DFT results

crystal; case; theory; remark; Hf 4f7/2 core ionization energy (relative to the vacuum level of the surface with no adsorbate, calibrated using one experimental peak) [eV]
HfO2(-111) (monoclinic, hydroxylated, 2.3 terminal OH nm⁻² + 2.3 bridging OH nm⁻²); "surface Hf atom (bonded to 6 O, and to Si of the adsorbate; 1.5 Å below the adsorbate-free surface's top heavy atom) beside intact adsorbed SiH2, adsorbed at an areal density of 0.76/nm²"; r²SCAN ΔSCF on r²SCAN+rVV10 geometries; "its lab check passed, but had no case like this; its calibration, in a metal, may not carry over; less sure for a transition metal in a compound"; 20.93